Relaxed structures from a DFT study of an Al vacancy near the interface of pseudomorphic Al0.5Ga0.5N on GaN(0001)

They can include metastable forms and reference structures, such as a clean host or a free molecule. Learned potentials proposed many of the starting structures, and made any amorphous part.

A periodic cell (Al39Ga120N160, charge +2, net moment 3 μB), relaxed in r2SCAN:
319
Lattice="12.7344 0 0 0 11.0283 0 0 0 25.6158" pbc="T T T"
N 0.003 1.839 0.73
N 3.183 1.837 0.685
N 6.369 1.839 0.73
N 9.55 1.837 0.685
N 1.591 4.594 0.685
N 4.777 4.596 0.73
N 7.958 4.594 0.685
N 11.145 4.596 0.73
N -0.001 7.351 0.685
N 3.186 7.353 0.73
N 6.366 7.351 0.685
N 9.553 7.353 0.729
N 1.594 10.11 0.73
N 4.774 10.108 0.685
N 7.961 10.11 0.73
N 11.142 10.108 0.685
Ga 1.6 0.922 1.349
Ga 4.772 0.916 1.337
Ga 7.967 0.922 1.348
Ga 11.14 0.916 1.336
Ga 0.008 3.679 1.349
Ga 3.18 3.672 1.337
Ga 6.375 3.679 1.348
Ga 9.548 3.673 1.336
Ga 1.589 6.43 1.336
Ga 4.783 6.436 1.348
Ga 7.956 6.43 1.336
Ga 11.15 6.436 1.348
Ga 3.192 9.193 1.349
Ga 6.364 9.187 1.336
Ga 9.559 9.193 1.348
Ga 12.731 9.187 1.337
N 1.593 0.921 3.304
N 4.773 0.919 3.297
N 7.96 0.921 3.303
N 11.14 0.919 3.296
N 0.001 3.678 3.304
N 3.181 3.675 3.297
N 6.368 3.678 3.304
N 9.548 3.676 3.295
N 1.589 6.432 3.296
N 4.777 6.435 3.303
N 7.957 6.433 3.295
N 11.144 6.435 3.303
N 3.185 9.193 3.304
N 6.365 9.19 3.296
N 9.552 9.192 3.303
N 12.732 9.19 3.296
Ga 3.182 1.839 3.937
Ga 6.364 1.838 3.932
Ga 9.549 1.84 3.935
Ga 12.73 1.838 3.933
Ga 1.59 4.597 3.936
Ga 4.771 4.596 3.932
Ga 7.958 4.597 3.935
Ga 11.138 4.596 3.931
Ga 3.179 7.352 3.93
Ga 6.366 7.354 3.935
Ga 9.547 7.353 3.933
Ga 12.732 7.354 3.936
Ga 1.587 10.11 3.933
Ga 4.774 10.111 3.936
Ga 7.956 10.109 3.932
Ga 11.14 10.111 3.936
N 0.001 1.838 5.889
N 3.185 1.839 5.893
N 6.368 1.838 5.888
N 9.552 1.84 5.889
N 1.593 4.596 5.891
N 4.775 4.596 5.888
N 7.961 4.597 5.888
N 11.142 4.597 5.886
N 0 7.353 5.889
N 3.184 7.352 5.885
N 6.369 7.353 5.888
N 9.551 7.353 5.888
N 1.591 10.111 5.889
N 4.777 10.11 5.891
N 7.96 10.109 5.886
N 11.143 10.11 5.889
Ga 1.594 0.919 6.525
Ga 4.779 0.919 6.524
Ga 7.963 0.918 6.523
Ga 11.144 0.919 6.524
Ga 0 3.677 6.521
Ga 3.186 3.677 6.524
Ga 6.371 3.678 6.52
Ga 9.554 3.677 6.525
Ga 1.594 6.436 6.523
Ga 4.777 6.435 6.522
Ga 7.963 6.434 6.525
Ga 11.144 6.434 6.525
Ga 0.001 9.191 6.524
Ga 3.185 9.189 6.521
Ga 6.372 9.19 6.523
Ga 9.553 9.19 6.526
N 1.593 0.92 8.487
N 4.777 0.92 8.482
N 7.962 0.918 8.477
N 11.142 0.919 8.477
N 3.184 3.678 8.482
N 6.371 3.679 8.474
N 9.552 3.677 8.477
N 12.731 3.679 8.475
N 1.591 6.437 8.476
N 4.776 6.437 8.477
N 7.961 6.434 8.477
N 11.142 6.434 8.48
N 3.183 9.188 8.476
N 6.371 9.19 8.475
N 9.552 9.191 8.481
N 12.733 9.191 8.477
Ga 3.186 1.841 9.103
Ga 6.373 1.842 9.104
Ga 9.552 1.841 9.112
Ga 12.728 1.842 9.107
Ga 1.586 4.601 9.102
Ga 4.781 4.6 9.104
Ga 7.962 4.598 9.112
Ga 11.139 4.597 9.116
Ga 3.182 7.351 9.115
Ga 6.37 7.353 9.111
Ga 9.549 7.354 9.117
Ga 12.732 7.354 9.112
Ga 1.59 10.103 9.107
Ga 4.777 10.103 9.102
Ga 7.959 10.109 9.116
Ga 11.143 10.111 9.115
N 3.191 1.842 11.088
N 6.374 1.843 11.059
N 9.555 1.842 11.066
N 12.73 1.843 11.065
N 1.585 4.601 11.055
N 4.783 4.598 11.059
N 7.964 4.598 11.067
N 11.139 4.596 11.074
N 3.181 7.348 11.075
N -0.001 7.356 11.066
N 6.372 7.353 11.065
N 9.549 7.354 11.074
N 1.593 10.102 11.066
N 4.777 10.101 11.055
N 7.957 10.11 11.074
N 11.146 10.114 11.07
Ga 1.594 0.92 11.659
Ga 4.785 0.913 11.666
Ga 7.965 0.921 11.696
Ga 11.14 0.921 11.709
Ga -0.001 3.681 11.698
Ga 3.184 3.687 11.666
Ga 6.373 3.679 11.694
Ga 9.55 3.676 11.711
Ga 1.585 6.436 11.707
Ga 4.781 6.436 11.696
Ga 7.96 6.433 11.711
Ga 11.142 6.436 11.701
Ga 3.187 9.188 11.697
Ga 6.369 9.186 11.707
Ga 9.553 9.193 11.703
Ga 12.731 9.189 11.709
N 5.016 0.744 13.586
N 1.381 0.798 13.581
N 3.151 3.973 13.586
N 8.008 0.934 13.651
N 11.099 0.903 13.678
N 0.02 3.701 13.657
N 6.408 3.699 13.653
N 9.519 3.658 13.679
N 1.545 6.438 13.678
N 7.935 6.412 13.679
N 4.816 6.468 13.653
N 11.167 6.452 13.655
N 3.215 9.198 13.657
N 6.355 9.153 13.676
N 9.584 9.209 13.656
N 12.691 9.165 13.678
Al 9.551 1.845 14.269
Ga 6.421 1.869 14.298
Ga 12.683 1.875 14.306
Al 1.525 4.641 14.29
Ga 4.83 4.624 14.298
Al 7.971 4.6 14.267
Ga 11.126 4.605 14.282
Ga 3.182 7.34 14.28
Al 6.386 7.344 14.269
Ga 9.551 7.357 14.279
Al 12.714 7.356 14.269
Ga 1.595 10.047 14.305
Al 4.786 10.029 14.29
Ga 7.967 10.108 14.278
Al 11.138 10.112 14.267
N 9.514 1.821 16.161
N 0.014 1.858 16.245
N 6.403 1.859 16.24
N 1.545 4.58 16.168
N 4.811 4.617 16.24
N 7.924 4.574 16.161
N 11.168 4.611 16.238
N 6.336 7.33 16.161
N 12.694 7.33 16.162
N 3.211 7.366 16.237
N 9.578 7.369 16.236
N 1.614 10.112 16.244
N 4.74 10.076 16.168
N 7.987 10.127 16.235
N 11.106 10.091 16.161
N 3.143 1.815 16.422
Al 1.536 0.887 16.824
Ga 4.808 0.888 16.813
Al 7.97 0.918 16.811
Ga 11.116 0.909 16.819
Ga 3.173 3.72 16.813
Al 6.376 3.681 16.819
Ga 9.539 3.672 16.816
Al 12.728 3.681 16.822
Ga 1.576 6.44 16.82
Al 4.783 6.444 16.812
Ga 7.953 6.426 16.814
Al 11.14 6.434 16.809
Al 3.184 9.186 16.821
Ga 6.37 9.176 16.818
Al 9.552 9.19 16.806
Ga 12.709 9.175 16.819
N 1.613 0.931 18.71
N 7.992 0.938 18.7
N 0.03 3.696 18.706
N 6.401 3.696 18.704
N 4.809 6.454 18.7
N 11.174 6.452 18.7
N 3.216 9.207 18.706
N 9.583 9.21 18.698
N 4.748 0.895 18.773
N 11.105 0.899 18.771
N 3.149 3.665 18.773
N 9.516 3.656 18.77
N 1.556 6.415 18.771
N 7.925 6.413 18.769
N 6.335 9.169 18.77
N 12.697 9.169 18.771
Al 3.175 1.833 19.333
Ga 6.379 1.843 19.348
Al 9.542 1.836 19.345
Al 1.579 4.596 19.347
Ga 4.787 4.603 19.348
Al 7.954 4.593 19.344
Ga 11.143 4.601 19.346
Al 6.363 7.347 19.344
Al 12.724 7.347 19.345
Ga 3.19 7.352 19.348
Ga 9.556 7.357 19.343
Al 4.771 10.098 19.346
Ga 7.966 10.112 19.344
Al 11.133 10.105 19.344
Ga 12.729 1.845 19.352
Ga 1.595 10.102 19.352
N 3.146 1.816 21.225
N 9.513 1.817 21.234
N 1.554 4.574 21.234
N 7.922 4.574 21.233
N 6.33 7.331 21.233
N 12.697 7.331 21.234
N 4.739 10.087 21.233
N 11.105 10.088 21.233
N 0.028 1.855 21.305
N 6.396 1.855 21.303
N 4.805 4.612 21.303
N 11.171 4.613 21.304
N 3.213 7.369 21.304
N 9.58 7.37 21.302
N 1.621 10.125 21.305
N 7.989 10.127 21.302
Al 1.595 0.921 21.87
Ga 4.764 0.913 21.869
Al 7.962 0.92 21.872
Ga 11.13 0.912 21.872
Al 0.002 3.679 21.873
Ga 3.173 3.669 21.869
Al 6.371 3.678 21.872
Ga 9.54 3.67 21.871
Ga 1.581 6.428 21.872
Al 4.779 6.435 21.873
Ga 7.949 6.428 21.87
Al 11.144 6.435 21.872
Al 3.187 9.191 21.873
Ga 6.358 9.184 21.871
Al 9.553 9.191 21.871
Ga 12.722 9.184 21.872
N 1.627 0.94 23.765
N 4.739 0.899 23.828
N 7.993 0.939 23.767
N 11.107 0.899 23.83
N 0.034 3.696 23.767
N 3.148 3.655 23.828
N 6.401 3.696 23.767
N 9.515 3.656 23.83
N 1.556 6.413 23.831
N 7.923 6.413 23.829
N 4.81 6.453 23.767
N 11.177 6.454 23.767
N 3.218 9.21 23.767
N 6.332 9.17 23.83
N 9.585 9.211 23.767
N 12.699 9.17 23.83
Ga 0.004 1.84 24.39
Al 3.18 1.836 24.399
Ga 6.37 1.84 24.39
Al 9.547 1.836 24.399
Al 1.588 4.593 24.399
Ga 4.779 4.597 24.39
Al 7.955 4.594 24.399
Ga 11.146 4.598 24.39
Ga 3.187 7.354 24.391
Al 6.364 7.35 24.399
Ga 9.554 7.354 24.39
Al 12.73 7.35 24.399
Ga 1.595 10.112 24.39
Al 4.772 10.108 24.398
Ga 7.962 10.111 24.39
Al 11.138 10.107 24.399

A periodic cell (Al39Ga120N160, charge +1), relaxed in r2SCAN:
319
Lattice="12.7344 0 0 0 11.0283 0 0 0 25.6158" pbc="T T T"
N 0.002 1.839 0.732
N 3.182 1.837 0.687
N 6.369 1.839 0.732
N 9.549 1.837 0.687
N 1.59 4.594 0.687
N 4.777 4.596 0.733
N 7.957 4.595 0.687
N 11.144 4.596 0.733
N 3.185 7.354 0.733
N 6.365 7.352 0.687
N 9.552 7.354 0.732
N 12.733 7.352 0.687
N 1.593 10.111 0.732
N 4.774 10.109 0.687
N 7.96 10.111 0.732
N 11.141 10.109 0.687
Ga 4.77 0.916 1.342
Ga 11.137 0.916 1.342
Ga 3.178 3.673 1.342
Ga 9.545 3.673 1.341
Ga 1.586 6.43 1.342
Ga 7.954 6.431 1.341
Ga 6.362 9.188 1.342
Ga 12.729 9.188 1.342
Ga 1.597 0.923 1.354
Ga 7.964 0.923 1.354
Ga 0.005 3.68 1.354
Ga 6.372 3.68 1.354
Ga 4.781 6.437 1.353
Ga 11.148 6.437 1.354
Ga 3.189 9.194 1.354
Ga 9.556 9.194 1.354
N 1.594 0.921 3.308
N 4.773 0.918 3.301
N 7.961 0.92 3.308
N 11.141 0.918 3.3
N 0.002 3.678 3.308
N 3.182 3.675 3.301
N 6.369 3.678 3.308
N 9.549 3.676 3.299
N 1.59 6.432 3.3
N 4.777 6.434 3.307
N 7.957 6.433 3.3
N 11.144 6.435 3.307
N 3.185 9.192 3.308
N 6.365 9.19 3.3
N 9.553 9.192 3.307
N 12.733 9.19 3.3
Ga -0.001 1.838 3.932
Ga 3.185 1.839 3.936
Ga 6.367 1.838 3.932
Ga 9.552 1.839 3.935
Ga 1.593 4.596 3.935
Ga 4.774 4.595 3.932
Ga 7.96 4.596 3.934
Ga 11.141 4.596 3.931
Ga 0 7.353 3.935
Ga 3.183 7.352 3.93
Ga 6.369 7.353 3.935
Ga 9.55 7.352 3.932
Ga 1.591 10.109 3.932
Ga 4.777 10.11 3.935
Ga 7.959 10.109 3.931
Ga 11.143 10.11 3.935
N 0 1.838 5.893
N 3.184 1.839 5.896
N 6.367 1.838 5.892
N 9.551 1.839 5.892
N 1.592 4.596 5.894
N 4.775 4.596 5.892
N 7.96 4.596 5.892
N 11.141 4.596 5.89
N 0 7.353 5.893
N 3.183 7.352 5.889
N 6.368 7.352 5.892
N 9.55 7.353 5.891
N 1.591 10.11 5.893
N 4.776 10.11 5.894
N 7.96 10.109 5.89
N 11.142 10.11 5.893
Ga 1.591 0.919 6.52
Ga 4.776 0.919 6.519
Ga 7.96 0.918 6.518
Ga 11.142 0.919 6.519
Ga 3.184 3.677 6.519
Ga 6.369 3.677 6.516
Ga 9.551 3.677 6.52
Ga 12.732 3.678 6.516
Ga 1.592 6.435 6.518
Ga 4.775 6.435 6.518
Ga 7.96 6.434 6.52
Ga 11.141 6.433 6.52
Ga 3.183 9.189 6.516
Ga 6.37 9.19 6.518
Ga 9.55 9.19 6.521
Ga 12.733 9.19 6.519
N 1.592 0.919 8.488
N 4.776 0.919 8.484
N 7.961 0.918 8.48
N 11.141 0.918 8.478
N 3.184 3.677 8.485
N 6.37 3.678 8.477
N 9.551 3.677 8.479
N 12.73 3.678 8.477
N 1.591 6.436 8.478
N 4.775 6.436 8.48
N 7.96 6.434 8.48
N 11.141 6.434 8.482
N 3.183 9.187 8.477
N 6.37 9.189 8.478
N 9.55 9.191 8.483
N 12.732 9.19 8.478
Ga 3.185 1.839 9.097
Ga 6.373 1.841 9.099
Ga 9.552 1.84 9.106
Ga 12.727 1.841 9.1
Ga 1.586 4.6 9.097
Ga 4.781 4.598 9.099
Ga 7.962 4.598 9.107
Ga 11.139 4.596 9.11
Ga 3.182 7.35 9.109
Ga 6.37 7.352 9.106
Ga 9.549 7.353 9.111
Ga 12.732 7.353 9.106
Ga 1.59 10.101 9.1
Ga 4.777 10.102 9.097
Ga 7.959 10.108 9.11
Ga 11.142 10.11 9.108
N 3.187 1.84 11.088
N 6.372 1.842 11.061
N 9.553 1.841 11.066
N 12.726 1.843 11.062
N 1.585 4.599 11.056
N 4.782 4.596 11.061
N 7.963 4.597 11.068
N 11.139 4.595 11.074
N 3.181 7.347 11.075
N -0.001 7.354 11.066
N 6.371 7.352 11.066
N 9.548 7.353 11.074
N 1.591 10.099 11.063
N 4.777 10.101 11.056
N 7.956 10.109 11.074
N 11.145 10.113 11.069
Ga 1.588 0.917 11.65
Ga 4.782 0.914 11.664
Ga 7.963 0.92 11.691
Ga 11.138 0.92 11.703
Ga 3.182 3.684 11.664
Ga 6.372 3.679 11.689
Ga 9.549 3.676 11.706
Ga 12.732 3.68 11.692
Ga 1.584 6.435 11.702
Ga 4.78 6.436 11.691
Ga 7.96 6.433 11.706
Ga 11.141 6.435 11.696
Ga 3.186 9.187 11.692
Ga 6.368 9.185 11.703
Ga 9.552 9.192 11.698
Ga 12.729 9.188 11.703
N 5.01 0.748 13.589
N 1.372 0.792 13.57
N 3.152 3.965 13.59
N 8.007 0.934 13.65
N 11.096 0.903 13.676
N 0.02 3.701 13.656
N 6.408 3.699 13.653
N 9.518 3.658 13.678
N 1.545 6.437 13.677
N 7.934 6.411 13.678
N 4.816 6.468 13.652
N 11.167 6.451 13.654
N 3.215 9.198 13.656
N 6.354 9.153 13.675
N 9.583 9.209 13.655
N 12.689 9.163 13.676
Al 9.55 1.845 14.265
Ga 6.42 1.868 14.294
Ga 12.683 1.873 14.299
Al 1.526 4.64 14.287
Ga 4.83 4.625 14.295
Al 7.971 4.6 14.264
Ga 11.127 4.604 14.277
Ga 3.182 7.34 14.277
Al 6.386 7.345 14.265
Ga 9.551 7.356 14.275
Al 12.714 7.354 14.265
Ga 1.593 10.046 14.299
Al 4.786 10.03 14.287
Ga 7.967 10.108 14.274
Al 11.137 10.112 14.262
N 9.515 1.821 16.159
N 0.017 1.858 16.241
N 6.405 1.859 16.239
N 1.547 4.58 16.167
N 4.813 4.618 16.239
N 7.925 4.575 16.159
N 11.169 4.612 16.235
N 6.338 7.331 16.159
N 12.695 7.331 16.159
N 3.212 7.367 16.235
N 9.579 7.369 16.234
N 1.616 10.113 16.24
N 4.742 10.078 16.166
N 7.988 10.128 16.233
N 11.107 10.091 16.158
N 3.15 1.819 16.416
Al 1.54 0.889 16.819
Ga 4.811 0.889 16.814
Al 7.972 0.919 16.809
Ga 11.118 0.91 16.816
Ga 3.175 3.722 16.814
Al 6.378 3.682 16.817
Ga 9.541 3.672 16.814
Al 12.729 3.681 16.819
Ga 1.577 6.44 16.818
Al 4.784 6.445 16.81
Ga 7.954 6.427 16.813
Al 11.141 6.434 16.808
Al 3.186 9.187 16.818
Ga 6.371 9.177 16.817
Al 9.553 9.191 16.804
Ga 12.71 9.176 16.816
N 1.617 0.934 18.705
N 7.994 0.939 18.697
N 0.032 3.697 18.703
N 6.402 3.697 18.702
N 4.811 6.455 18.698
N 11.175 6.453 18.697
N 3.217 9.208 18.702
N 9.585 9.211 18.695
N 4.75 0.896 18.772
N 11.107 0.9 18.768
N 3.151 3.667 18.773
N 9.517 3.657 18.768
N 1.557 6.417 18.769
N 7.927 6.414 18.767
N 6.336 9.17 18.768
N 12.699 9.17 18.768
Al 3.178 1.835 19.334
Al 9.544 1.836 19.345
Al 1.58 4.597 19.348
Al 7.956 4.594 19.345
Ga 11.145 4.602 19.348
Al 6.365 7.348 19.345
Al 12.725 7.348 19.345
Ga 3.191 7.354 19.349
Ga 9.557 7.358 19.344
Al 4.772 10.099 19.347
Ga 7.968 10.113 19.346
Al 11.134 10.106 19.344
Ga 6.381 1.845 19.35
Ga 12.731 1.847 19.352
Ga 4.788 4.604 19.35
Ga 1.597 10.103 19.352
N 3.148 1.818 21.224
N 9.514 1.818 21.232
N 1.555 4.575 21.232
N 7.923 4.575 21.232
N 6.331 7.331 21.231
N 12.698 7.332 21.232
N 4.74 10.088 21.232
N 11.106 10.089 21.231
N 0.03 1.856 21.303
N 6.398 1.856 21.302
N 4.806 4.614 21.302
N 11.173 4.614 21.302
N 3.214 7.37 21.302
N 9.581 7.371 21.3
N 1.622 10.127 21.302
N 7.99 10.127 21.301
Al 1.597 0.922 21.874
Ga 4.765 0.914 21.874
Al 7.964 0.921 21.877
Ga 11.131 0.913 21.877
Al 0.003 3.68 21.877
Ga 3.174 3.67 21.875
Al 6.372 3.679 21.877
Ga 9.541 3.671 21.877
Ga 1.581 6.429 21.877
Al 4.78 6.437 21.878
Ga 7.95 6.428 21.876
Al 11.146 6.436 21.877
Al 3.188 9.192 21.878
Ga 6.359 9.184 21.876
Al 9.555 9.193 21.876
Ga 12.723 9.184 21.877
N 1.628 0.94 23.765
N 4.74 0.9 23.828
N 7.995 0.94 23.767
N 11.108 0.899 23.83
N 0.036 3.697 23.767
N 3.149 3.656 23.828
N 6.403 3.697 23.767
N 9.516 3.656 23.83
N 1.557 6.413 23.83
N 7.924 6.414 23.829
N 4.811 6.454 23.767
N 11.178 6.455 23.767
N 3.219 9.211 23.767
N 6.333 9.171 23.829
N 9.586 9.211 23.767
N 12.7 9.171 23.83
Ga 0.005 1.841 24.399
Al 3.18 1.837 24.407
Ga 6.372 1.841 24.399
Al 9.547 1.837 24.407
Al 1.589 4.593 24.407
Ga 4.78 4.598 24.399
Al 7.956 4.594 24.407
Ga 11.147 4.599 24.4
Ga 3.189 7.355 24.4
Al 6.364 7.351 24.407
Ga 9.556 7.356 24.399
Al 12.731 7.351 24.407
Ga 1.597 10.113 24.399
Al 4.772 10.108 24.407
Ga 7.964 10.113 24.4
Al 11.139 10.108 24.407

A periodic cell (Al39Ga120N160, charge -3), relaxed in r2SCAN:
319
Lattice="12.7344 0 0 0 11.0283 0 0 0 25.6158" pbc="T T T"
N 0 1.837 0.712
N 3.179 1.835 0.661
N 6.365 1.837 0.712
N 9.546 1.836 0.677
N 1.589 4.592 0.666
N 4.773 4.594 0.711
N 7.955 4.593 0.676
N 11.141 4.595 0.723
N 6.363 7.35 0.675
N 12.729 7.349 0.676
N 3.183 7.352 0.72
N 9.55 7.352 0.723
N 1.591 10.11 0.711
N 4.771 10.108 0.666
N 7.959 10.108 0.722
N 11.137 10.106 0.677
Ga 1.596 0.921 1.335
Ga 4.766 0.915 1.322
Ga 7.959 0.922 1.34
Ga 11.137 0.915 1.328
Ga 0.005 3.676 1.337
Ga 3.176 3.67 1.321
Ga 6.367 3.676 1.336
Ga 9.543 3.672 1.332
Ga 1.585 6.427 1.326
Ga 4.777 6.432 1.338
Ga 7.95 6.429 1.332
Ga 11.145 6.435 1.345
Ga 3.186 9.194 1.335
Ga 6.357 9.187 1.327
Ga 9.553 9.192 1.345
Ga 12.729 9.187 1.328
N 1.592 0.919 3.289
N 4.771 0.917 3.281
N 7.958 0.919 3.294
N 11.139 0.917 3.286
N 0 3.676 3.291
N 3.179 3.673 3.281
N 6.367 3.676 3.291
N 9.547 3.674 3.289
N 1.587 6.43 3.284
N 4.776 6.432 3.292
N 7.955 6.432 3.289
N 11.142 6.434 3.297
N 3.183 9.191 3.29
N 6.363 9.188 3.286
N 9.55 9.19 3.298
N 12.731 9.188 3.286
Ga -0.001 1.836 3.929
Ga 3.183 1.837 3.931
Ga 6.363 1.836 3.929
Ga 9.55 1.837 3.935
Ga 1.592 4.594 3.932
Ga 4.771 4.593 3.928
Ga 7.957 4.594 3.934
Ga 11.141 4.593 3.931
Ga 0 7.352 3.935
Ga 3.181 7.351 3.927
Ga 6.365 7.352 3.934
Ga 9.548 7.351 3.935
Ga 1.59 10.109 3.929
Ga 4.773 10.11 3.932
Ga 7.955 10.108 3.932
Ga 11.142 10.109 3.935
N -0.001 1.836 5.879
N 3.183 1.837 5.877
N 6.365 1.836 5.878
N 9.55 1.838 5.883
N 1.591 4.594 5.88
N 4.773 4.594 5.877
N 7.959 4.595 5.883
N 11.14 4.595 5.881
N -0.001 7.352 5.883
N 3.182 7.351 5.876
N 6.366 7.352 5.883
N 9.549 7.352 5.886
N 1.59 10.109 5.879
N 4.774 10.109 5.88
N 7.958 10.108 5.882
N 11.141 10.109 5.884
Ga 1.593 0.919 6.535
Ga 4.772 0.919 6.534
Ga 7.956 0.918 6.533
Ga 11.143 0.919 6.533
Ga -0.001 3.675 6.53
Ga 3.183 3.673 6.534
Ga 6.364 3.675 6.529
Ga 9.55 3.676 6.533
Ga 1.592 6.432 6.532
Ga 4.772 6.432 6.532
Ga 7.957 6.433 6.534
Ga 11.142 6.432 6.535
Ga 0 9.191 6.534
Ga 3.182 9.188 6.531
Ga 6.365 9.19 6.533
Ga 9.549 9.191 6.537
N 1.593 0.919 8.475
N 4.773 0.919 8.471
N 7.959 0.918 8.476
N 11.142 0.918 8.474
N 3.183 3.674 8.471
N 6.367 3.676 8.469
N 9.55 3.676 8.477
N 12.731 3.676 8.47
N 1.591 6.434 8.473
N 4.773 6.434 8.474
N 7.958 6.433 8.478
N 11.141 6.433 8.481
N 3.182 9.186 8.47
N 6.368 9.19 8.474
N 9.55 9.192 8.484
N 12.732 9.19 8.475
Ga 0.003 1.838 9.136
Ga 6.361 1.837 9.135
Ga 9.552 1.836 9.133
Ga 1.594 4.593 9.133
Ga 4.772 4.591 9.135
Ga 7.956 4.593 9.13
Ga 11.144 4.592 9.133
Ga 0.004 7.354 9.134
Ga 3.181 7.35 9.138
Ga 6.363 7.353 9.133
Ga 9.549 7.352 9.134
Ga 1.594 10.11 9.137
Ga 4.772 10.111 9.133
Ga 7.953 10.111 9.138
Ga 11.147 10.113 9.136
Ga 3.185 1.839 9.156
N 3.188 1.84 11.079
N 6.369 1.843 11.061
N 9.554 1.839 11.071
N 12.73 1.844 11.064
N 1.584 4.595 11.056
N 4.782 4.593 11.061
N 7.965 4.598 11.071
N 11.137 4.596 11.079
N 3.18 7.341 11.081
N 0 7.355 11.073
N 6.37 7.353 11.071
N 9.548 7.356 11.082
N 1.594 10.099 11.065
N 4.772 10.1 11.057
N 7.953 10.111 11.082
N 11.147 10.115 11.077
Ga 7.947 0.93 11.732
Ga 11.155 0.928 11.746
Ga 0.011 3.672 11.72
Ga 6.359 3.672 11.719
Ga 9.549 3.672 11.728
Ga 1.59 6.417 11.743
Ga 4.775 6.419 11.732
Ga 7.952 6.432 11.728
Ga 11.147 6.436 11.719
Ga 0.011 9.198 11.747
Ga 3.185 9.192 11.724
Ga 6.351 9.196 11.743
Ga 9.552 9.201 11.723
Ga 1.609 0.926 11.785
Ga 4.762 0.922 11.801
Ga 3.182 3.662 11.8
N 1.45 0.832 13.626
N 4.958 0.769 13.637
N 3.147 3.91 13.637
N 8.028 0.948 13.668
N 11.081 0.91 13.696
N 0.022 3.704 13.665
N 6.41 3.7 13.662
N 9.521 3.661 13.69
N 7.941 6.404 13.69
N 11.16 6.444 13.668
N 1.523 6.455 13.695
N 4.836 6.483 13.669
N 6.37 9.131 13.695
N 12.671 9.146 13.695
N 3.218 9.194 13.667
N 9.581 9.21 13.67
Ga 0.04 1.828 14.278
Ga 6.339 1.824 14.267
Al 9.555 1.84 14.273
Al 1.608 4.604 14.261
Ga 4.751 4.582 14.267
Al 7.955 4.585 14.269
Ga 11.149 4.588 14.281
Ga 3.184 7.343 14.269
Al 6.382 7.344 14.274
Ga 9.55 7.356 14.279
Al 12.716 7.36 14.274
Ga 1.6 10.138 14.276
Al 4.789 10.115 14.259
Ga 7.949 10.127 14.27
Al 11.148 10.124 14.264
N 9.518 1.824 16.175
N 6.413 1.861 16.243
N 1.541 4.59 16.171
N 4.82 4.624 16.244
N 7.929 4.575 16.172
N 11.167 4.612 16.25
N 6.345 7.328 16.177
N 12.686 7.332 16.177
N 3.211 7.364 16.246
N 9.578 7.37 16.247
N 4.748 10.067 16.17
N 7.989 10.129 16.244
N 11.105 10.093 16.171
N 0.016 1.859 16.254
N 1.615 10.11 16.253
N 3.152 1.819 16.728
Al 1.584 0.912 16.813
Ga 4.777 0.909 16.77
Al 7.959 0.927 16.796
Ga 11.136 0.921 16.802
Al 0.01 3.674 16.8
Ga 3.177 3.682 16.77
Al 6.361 3.672 16.795
Ga 9.541 3.67 16.805
Ga 1.58 6.428 16.799
Al 4.78 6.432 16.795
Ga 7.95 6.423 16.805
Al 11.143 6.432 16.803
Al 3.186 9.194 16.795
Ga 6.357 9.185 16.8
Al 9.552 9.197 16.796
Ga 12.726 9.186 16.8
N 1.53 0.883 18.743
N 8.001 0.936 18.702
N 0.028 3.696 18.709
N 6.401 3.696 18.704
N 11.167 6.446 18.706
N 4.815 6.465 18.702
N 3.215 9.208 18.706
N 9.58 9.205 18.701
N 4.812 0.854 18.796
N 11.088 0.896 18.776
N 3.146 3.741 18.796
N 9.514 3.655 18.777
N 1.545 6.428 18.776
N 7.928 6.408 18.776
N 6.345 9.157 18.775
N 12.68 9.156 18.775
Al 3.173 1.832 19.042
Ga 6.374 1.833 19.328
Al 9.539 1.831 19.33
Ga 12.719 1.835 19.339
Al 1.585 4.605 19.333
Ga 4.776 4.606 19.327
Al 7.948 4.586 19.329
Ga 11.147 4.593 19.329
Al 6.364 7.346 19.329
Al 12.719 7.348 19.329
Ga 3.187 7.355 19.321
Ga 9.553 7.354 19.328
Ga 1.581 10.095 19.337
Al 4.779 10.098 19.332
Ga 7.961 10.114 19.323
Al 11.131 10.106 19.326
N 3.141 1.813 21.134
N 9.509 1.816 21.233
N 1.539 4.579 21.237
N 7.922 4.574 21.231
N 6.331 7.328 21.232
N 12.689 7.329 21.233
N 4.737 10.071 21.236
N 11.101 10.087 21.23
N 0.013 1.86 21.312
N 6.403 1.859 21.306
N 4.812 4.615 21.306
N 11.164 4.613 21.304
N 3.211 7.363 21.3
N 9.577 7.37 21.302
N 1.617 10.109 21.311
N 7.988 10.126 21.301
Al 1.609 0.928 21.806
Ga 4.738 0.925 21.797
Ga 3.171 3.641 21.796
Al 7.955 0.92 21.859
Ga 11.129 0.913 21.858
Al 6.367 3.676 21.856
Ga 9.537 3.668 21.856
Al 12.731 3.678 21.86
Ga 1.579 6.425 21.854
Al 4.775 6.43 21.857
Ga 7.946 6.425 21.856
Al 11.141 6.433 21.86
Al 3.184 9.184 21.857
Ga 6.354 9.184 21.855
Al 9.55 9.192 21.858
Ga 12.721 9.183 21.857
N 1.628 0.94 23.732
N 4.734 0.898 23.796
N 7.993 0.936 23.761
N 11.103 0.895 23.826
N 0.029 3.697 23.761
N 3.145 3.651 23.796
N 6.402 3.696 23.759
N 9.512 3.654 23.825
N 1.553 6.414 23.823
N 7.922 6.411 23.824
N 4.808 6.454 23.759
N 11.174 6.452 23.762
N 3.216 9.207 23.759
N 6.332 9.167 23.823
N 9.583 9.209 23.76
N 12.693 9.168 23.825
Ga 0.008 1.836 24.366
Al 3.179 1.836 24.367
Ga 6.361 1.836 24.365
Al 9.544 1.834 24.391
Al 1.591 4.589 24.375
Ga 4.77 4.591 24.364
Al 7.952 4.591 24.391
Ga 11.144 4.595 24.383
Al 6.361 7.349 24.39
Al 12.729 7.349 24.39
Ga 3.185 7.354 24.379
Ga 9.552 7.353 24.383
Ga 1.594 10.117 24.365
Al 4.769 10.112 24.375
Ga 7.96 10.11 24.381
Al 11.136 10.106 24.391
